Computed values

We ran r2SCAN+rVV10 on the reaction Si-O + NH3 → Si-NH2 + H-O of one molecule with one Si-O bond in a-TiSi2O6 (at one 1.61 Å bond picked for a low product, with the attacked Si bonded to 4 O, and the leaving O to 1 Si and 1 Ti at an angle of 159° to the bond) (remark: a learned potential made the glass; other bonds change too; includes a lasting rearrangement of the glass) and found that its ZPE correction to the energy of the unreacted molecule next to the bond (relative to the free gas and bare glass) is 0.15 eV and its zero-point contribution to the energy of reaction (referenced to the isolated molecule and pristine glass) is 0.12 eV.
We ran r2SCAN+rVV10//rev-vdW-DF2 on the reaction Ir(MeCp)(chd)* → Ir(cyclo[CH2CHCHCHCHCH])(MeCp)* + H* on Ir(111) precovered with 5.6 CO per nm² (1.61 nm² cell, chd: 1,3-cyclohexadiene) (remark: the same calculation in rev-vdW-DF2 missed its lab check on clean surfaces' barriers; any barrier to entering the layer is left out) and found that its ETS relative to the gas-phase reactant is -1.13 eV.
We ran r2SCAN on B trapped at a vacancy of Ti in Ti2CN (I41/amd) (B next to 1 N and 2 C, including the vacancy's formation, B taken from B2H6 with release of H2, removed Ti referred to the pure element) (remark: not checked against measurements) and found that its solution energy E_sol excluding zero-point energy is 5.14 eV and its zero-point-corrected energy of solution ΔE_sol is 4.83 eV.
When the Sc-Hf pair (Sc_Al–Hf_Al) in wurtzite aluminum nitride (charge 0, spin 1/2, about C1 symmetry, nucleus: Al with 4 N at 1.86 to 1.92 Å, 3.05 Å from the atom with the most spin) is calculated with r2SCAN on HSE06 geometries (remark: the isotropic part lacks core polarization), the ²⁷Al isotropic hyperfine coupling constant is -1.91 MHz and the ²⁷Al anisotropic hyperfine constant b (A∥ = a + 2b) is 4.96 MHz.
When Si–O bond cleavage in Si(OSiH3)2(OH)-OH (SiO2 cluster model) by HO2⁻ in aqueous solution with the anion's O–O bond left intact (3 further explicit waters, etchant at 1 mol/L, an alternative to the lowest path found, associative path) is calculated with PBE0-D3(BJ)/SMD//B3LYP-D4 (remark: this method missed its lab check), the Gibbs free energy of activation ΔG‡ at 25 °C for the greatest climb from the reactants or any previously reached minimum is 77.6 kJ mol⁻¹.
We ran r2SCAN on the vacancy-Sc pair (Vac_Mg–Sc_Mg) in cubic magnesium oxide (Fm-3m, No. 225) (charge -1) and found that its Mg Bader charge averaged over 2 atoms located 4.5 Å from the center of the defect is 1.66 e and its Mg Bader charge averaged over 2 atoms located 5.3 Å from the center of the defect is 1.66 e.
We ran LAK on r2SCAN geometries on Cl_O-doped TiO2 anatase (I41/amd) at 1.56% O-site occupancy (9.1×10^20 cm^-3) (periodic array of neutral dopants, at the undoped r2SCAN lattice, site symmetry m, no spin-orbit coupling) (remark: the same calculation in HSE06 missed its lab check; another form is close in energy, and other methods may prefer it) and found that its Drude effective mass in the c direction of the dopant-free host with the same number of electrons in rigid bands is 6.08 m0 and its free-carrier optical mass for light polarized perpendicular to c (rigid-band host, equal electron concentration) is 0.635 m0.
We ran transition-state theory with Eckart tunneling on ωB97M-V//ωB97X-D3(BJ) on the gas-phase reaction Ru(cyclo[CHCHCHCHN])(EtCp) + Si(OH)3(Si(OH)3) → Ru(cyclo[CHCHCHCHN])(Si(OH)3) + Si(OH)3(cyclo[C(CH2CH3)CHCHCHCH]) (second reactant: a molecular model of an oxygen vacancy, which is an Si-Si bond; surface modeled: silica) (remark: not checked against measurements; in ωB97M-V at 300 °C it's limited by the products' separation, so only an upper bound; the new group bends back onto the metal, which a surface may not allow) and found that its high-pressure-limit log₁₀(reaction efficiency per collision) at 100 °C is -38.5, its high-pressure-limit log₁₀(reaction efficiency per collision) at 200 °C is -30.2, its high-pressure-limit log₁₀(reaction efficiency per collision) at 300 °C is -24.8 and its high-pressure-limit log₁₀(reaction efficiency per collision) at 400 °C is -21.0.
When the cleavage by aqueous H3PO4 of the Nb–N bond in a NbO(OH)2-NHNbO(OH)2 cluster modeling the oxidized surface of niobium nitride (3 further explicit waters, etchant at 1 mol/L, a path on which the metal first binds the new group) is calculated with ωB97M-V/SMD//B3LYP-D4 (remark: this method missed its lab check; includes the metal's uptake of water; the metal may hold too few waters; forms with a further bridge, which can be much lower, were left out), the ΔGRC relative to isolated reactants (T = 25 °C) is -75.2 kJ mol⁻¹, the Gibbs free energy change at 25 °C from the separated reactants to transition state 1 (Nb-O bond-forming step) is -60.8 kJ mol⁻¹, the free energy of intermediate 1 (bond not yet cleaved, new ligand other than water bound to the metal) at 25 °C with respect to the separated reactants is -72.0 kJ mol⁻¹, the ΔG‡(TS2, H transfer) measured from the separated reactants at 25 °C is -53.3 kJ mol⁻¹, the free energy of intermediate 2, with the bond unbroken and a new non-aqua ligand on the metal centre, relative to the isolated reactants at 25 °C is -108.6 kJ mol⁻¹ and the TS3 free energy vs. free reactants (Nb-N bond rupture, 25 °C) is -79.7 kJ mol⁻¹.
We ran r2SCAN on r2SCAN+rVV10 geometries on the reaction Si-N + CH3OH → Si-OCH3 + H-N of one molecule with one Si-N bond in amorphous SiBCN with 8% H (modelled as Si28B24N54C8H10) (at one 1.75 Å bond picked as typical, with the attacked Si bonded to 4 N, and the leaving N to 3 Si at angles of 99° and 125° to the bond) (remark: barely checked against measurements; the glass is a bond-switching model; other bonds change too; this glass's gap and easiest reactions may be those of defects; probably about 0.2 eV too low, to judge by coupled cluster on molecules; the attacked bond doesn't fully break) and found that its transition-state energy relative to the gas-phase molecule and pristine glass is 3.46 eV and its ETS − E(lowest state of the molecule beside the bond) is 4.00 eV.
When an O atom (in C4H10GaO3; bonded to H and O; donating an H bond to O) of the adsorbed product of the step O-GaEt2* + O3 → O-GaEt(CH2CH2-OOOH)* (earlier: GaEt3 binds at O-H and loses Et as C2H6) on (101) surface of α-cristobalite SiO2 with a single-silanol density of 4.9 nm⁻² (coverage 0.61 per nm²) is calculated with r2SCAN ΔSCF on r2SCAN+rVV10 geometries (remark: not checked against measurements; the product may have lower forms; less sure, as electrons probably drifted into a level that the hole pulls down), the chemical shift ΔEb of the oxygen 1s binding energy relative to oxygen bonded to oxygen in O3 vapour is -3.08 eV and the final-state relaxation contribution to the O 1s chemical shift referenced to O bonded to O in the free O3 molecule is -1.52 eV.
When C substituting for Si at the coincidence interface of Si-terminated CoSi2(111) with bcc Ta(110) (one solute atom per 1.22 nm², matched at 5:8 surface cells, rotated by 24.7°, Ta strained by 0.5% and -1.5%) is calculated with RPBE (remark: the same calculation in r2SCAN missed its lab check; an idealized interface, with no sites tried inside the Ta; the conductor would break within itself first), the Δ(2γ_int) per solute atom in the Rice-Wang model, solute on the CoSi2 fracture surface (negative = embrittling) is 0.90 eV.
We ran r2SCAN+rVV10 on the reaction Si-OH + H2S → Si-SH + H2O of one molecule with one Si-OH bond in amorphous SiO2 (OH/Si = 1/6, modeled as Si36O75H6) (at one 1.61 Å bond picked for a low transition state, with the attacked Si bonded to 4 O, and the leaving O to 1 H and 1 Si at an angle of 125° to the bond, before the molecule comes) (remark: the glass is a bond-switching model) and found that its Bader charge on Si at the site of attack is 3.27 e and its Bader charge of the leaving oxygen is -1.47 e.
When W(NtBu)2(NMe2)2 adsorbed on bare rutile TiO2(110) (coverage 0.65 per nm², intact) is calculated with ωB97M-V//r2SCAN+rVV10 (remark: not checked against measurements; partly dissociated, with a bond stretched by over 18%; depends on the slab's thickness; at best metastable, as a reacted form is lower in r2SCAN+rVV10), the adsorbate binding energy Eb (more negative = stronger binding) is -2.03 eV.
When InGaZnO4 (space group R3m) doped with 1.4×10²¹ cm⁻³ Sc on 11.1% of the Zn sites (crystal with Ga and Zn in separate layers, periodic array of neutral dopants, at the undoped r2SCAN lattice, no spin-orbit coupling) is calculated with LAK on r2SCAN geometries (remark: not checked against measurements), the zone-folding-corrected Fermi velocity ratio vF(doped)/vF(undoped band) is 0.99, the spectral weight of the band crossing EF after unfolding is 99 %, the projection of the band onto Sc atoms at the Fermi surface is 0.7 % and the band weight on replaced host atom (undoped, at FS) is 0.9 %.
We ran RPBE//rev-vdW-DF2 on the reaction 9/4 MoSi2(s) + Mo(PF3)6(g) → 11/4 MoP2(s) + 1/2 MoP(s) + 9/2 SiF4(g) (remark: this method missed its lab check, putting depositions too far uphill) and found that its free energy change of the reaction at 200 °C, 1 bar of each gas is -16.05 eV, its free energy change of the reaction at 300 °C, 1 bar of each gas is -16.52 eV and its free energy change of the reaction at 400 °C, 1 bar of each gas is -16.99 eV.
When an O atom (neighbours In at 2.05 Å (which has 6 O), In at 2.08 Å (6 O), In at 2.10 Å (6 O)) in a-InGaO (In:Ga = 2:1) (defect-free, quenched sample 2, 1 eV broadening, energy scale calibrated to ZnO's measured peak) is calculated with r2SCAN with half a core hole (remark: not checked against measurements; a learned potential made the glass), the maximum cross-section σ_max of the 1st of 3 O K-edge absorption peaks is 0.84 Mb, the O K-edge XANES peak height (absolute cross section, 2nd of 3 peaks) is 0.82 Mb and the maximum cross-section of the 3rd of 3 peaks in the O K-edge absorption spectrum is 0.94 Mb.
We ran r2SCAN with HSE06 band edges on F-site Br (Br_F) in cubic calcium fluoride (Fm-3m, No. 225) (in the growth that favours it most, with chemical potentials relative to the elements of -3.53 eV for Br and -6.36 eV for F) (remark: not checked against measurements) and found that its charge-state +1 formation energy (EF at the VB maximum) is 0.24 eV, its charge-state 0 formation energy (EF at the VB maximum) is 2.44 eV, its charge-state -1 formation energy (EF at the VB maximum) is 11.83 eV and its defect formation energy at mid-gap is 2.44 eV.
We ran ωB97X-D3(BJ) on the gas-phase Mo(CH2CHCHCH2)2 + H2 → MoH2(CH2CHCHCH2)2 oxidative addition transition state (triplet path, step 1 of 2) and found that its imaginary frequency ν‡ (absolute value) is 138 1/cm, its Hirshfeld group charge Q of the atoms originating from the first reactant is -0.03 e and its fragment spin population of reactant 1 is 1.93.
When Pt diffusion by exchange with a vacancy in cubic purple plague (Fm-3m, No. 225) (starting from Pt on Al's site and a vacancy of Al, whose lowest pair has Pt moved to Au's site) is calculated with r2SCAN, the Bader charge on Pt at the saddle point is -1.48 e, the Pt magnetic moment at the saddle point is 0 μB, the relaxation volume at the saddle point is 4.6 Å³, the shortest Pt-Al interatomic distance at the saddle point is 2.49 Å and the shortest Pt-Au interatomic distance at the saddle point is 2.67 Å.
When a freestanding NW (wire axis ∥ [0001], D = 0.97 nm) of trigonal Al3Pd2 (P-3m1, No. 164) (24 atoms per repeat, as Al14Pd10) is calculated with r2SCAN (remark: not checked against measurements), the energy per atom relative to the bulk crystal at 0 K (excess atoms referenced to Pd metal) is 0.619 eV per atom and the nominal-area surface energy γ (0 K, excess atoms at the chemical potential of bulk Pd metal) is 1.51 J m⁻².
When dissociation of adsorbed I2 into 2 adsorbed I atoms on Al/Rh-terminated RhAl(110) is calculated with harmonic transition-state theory on optB88-vdW//rev-vdW-DF2 (remark: the same calculation in rev-vdW-DF2 missed its lab check on barriers; no saddle, as the path falls straight to the products; a reactant or product has no intact minimum), the common logarithm of the rate constant of the back reaction in s⁻¹ per site, at 300 °C and unit coverages is -8.5.
When NbBr5 on Si-terminated NbSi2(10-12) with 5.2 I atoms per nm² preadsorbed (1.53 nm² cell) is calculated with RPBE//rev-vdW-DF2 (remark: the same calculation in rev-vdW-DF2 missed its lab check on clean surfaces; an adsorbed state may be short-lived), the adsorption energy ΔE_ads (exothermic negative) is 0.24 eV.
We ran HISS on V_O–N complex near the a-Al2O3/a-InGaZnO4 interface (2.4 Å into the amorphous InGaZnO4 from interface 1) (remark: one site in one model; a nearby site is lower; a lower state of another sort isn't counted; a lower structure may be missing; includes a wider rearrangement of the stack; not checked against measurements) and found that its energy released on binding a free N atom, with the Fermi level at the valence-band maximum of amorphous InGaZnO4 is 11.52 eV and its binding energy of N relative to a free N atom (positive if bound), Fermi level at midgap of amorphous InGaZnO4 is 6.19 eV.
When OH on 4H-SiC(000-1) terminated by one H atom per surface C atom (coverage 1.02 per nm², intact) is calculated with rev-vdW-DF2//r2SCAN+rVV10 (remark: not checked against measurements; a bond of the surface opens), the adsorbate binding energy Eb (more negative = stronger binding) is -1.57 eV.
When a Zn atom (bonded to 5 O; 3.74 Å from the defect) at an O vacancy (charge 0; the missing O was bonded to 2 Ga and 2 Zn; nearest metals Zn at 1.5 Å, Ga at 1.5 Å, Zn at 2.3 Å, Ga at 2.3 Å and Ga at 3.5 Å) in amorphous mixed oxide of indium, gallium and zinc in the atomic proportions 1:3:2 is calculated with r2SCAN (remark: not checked against measurements; a learned potential made the glass; with the core hole its sign may differ), the initial-state Zn 1s core-level shift (CLS) from the mean Zn binding energy in the defect-free film is -0.09 eV and the defect-induced initial-state shift in the Zn 1s binding energy of the same atom is -0.05 eV.
We ran PBEsol on HSE06 geometries on the Sc-La pair (Sc_Zr–La_Zr) in baddeleyite (zirconia) (charge -1, spin 1/2, about C1 symmetry, nucleus: O with 1 Sc at 2.04 Å, 1 Zr at 2.09 Å, 1 O at 2.12 Å and 1 La at 2.37 Å, with the most spin) (remark: this charge is never the stable one) and found that its ¹⁷O A_iso is -40.5 MHz, its anisotropic ¹⁷O hyperfine coupling constant b (A∥ = a + 2b) is -67.6 MHz, its ¹⁷O NQCC is -6.69 MHz and its site spin magnetisation (Voronoi-cell integration) is 0.430 electrons.
We ran optB88-vdW//rev-vdW-DF2 on Ru(acac)2(CO)2 adsorbed on Al-terminated RuAl(100) precovered with 22.3 Ru per nm² (1.61 nm² cell, acac: acetylacetonate) (remark: the same calculation in rev-vdW-DF2 missed its lab check on clean surfaces; the program warned about an electronic state; the search may have missed a lower arrangement of the layer) and found that its adsorption energy ΔE_ads (exothermic negative) is -5.16 eV.
When N on O's site next to Y on Hf's site in HfSiO4 (I41/amd) (charge 0, spin 1, about Cs symmetry, nucleus: O with 1 Si at 1.60 Å and 2 Hf at 2.12 to 2.27 Å, 2.7 Å from the atom with the most spin, mean of 2 alike) is calculated with HSE06, the ¹⁷O A_iso is -1.92 MHz, the anisotropic ¹⁷O hyperfine coupling constant b (A∥ = a + 2b) is -2.97 MHz, the site spin magnetisation (Voronoi-cell integration) is 0.031 electrons, the atomic s spin population ρs (PAW sphere) is 0.001 electrons and the PAW-sphere p spin population of the atom is 0.028 electrons.
When surface Al(CH3)2Cl splitting into Al(CH3)Cl and CH3, all adsorbed, on Al-terminated θ-CuAl2(001) precovered with 2.2 hfac per nm² (1.83 nm² cell, hfac: hexafluoroacetylacetonate) is calculated with rev-vdW-DF2 (remark: this method missed its lab check on clean surfaces' barriers; the layer rearranges into a lower form than its reference; the layer has a lower arrangement that the search missed; counts from the reactant's rearranged layer; the top may be too high, as its layer is in a higher form than the reactant's; the search may have missed a lower arrangement of the layer), the barrier height from the adsorbed reactant to the transition state is 0.57 eV.
We ran ωB97M-V/SMD//B3LYP-D4 on the aqueous cleavage of the Si-H bond of Si-H on the dimer of a nine-atom cage cut from Si(100) and capped with H (a cluster model of silicon) by water (helped by NH3) (3 further explicit waters, etchant at 1 mol/L, associative path) (remark: this method missed its lab check) and found that its Gibbs free energy of activation ΔG‡ at 25 °C for the greatest climb from the reactants or any previously reached minimum is 108.4 kJ mol⁻¹, its lg(k/s⁻¹) per bond from Eyring theory at 25 °C and c(etchant) = 1 mol/L is -6.2 and its dilute-limit log k at 25 °C (k = second-order Eyring rate constant per bond in M⁻¹ s⁻¹) is -6.2.
We ran ωB97M-V/SMD//B3LYP-D4 on aqueous HF2⁻ cleavage of the Sn-O bond in Sn(OH)3-OIn(OH)2(H2O), a cluster model of an oxide of In, Ga, Zn or Sn (e.g. IGZO, ITO) (3 further explicit waters, etchant at 1 mol/L, a path on which the metal first binds the new group) (remark: this method missed its lab check; the change with temperature is unreliable; the metal has fewer neighbors than in many solids, so may react far more easily than its film; the metal may hold too few waters; ωB97M-V's barriers on metals are below measured ones; forms with a further bridge, which can be much lower, were left out) and found that its Gibbs free energy of activation ΔG‡ at 80 °C for the greatest climb from the reactants or any previously reached minimum is 69.8 kJ mol⁻¹ and its lg(k/s⁻¹) per bond from Eyring theory at 80 °C and c(etchant) = 1 mol/L is 2.5.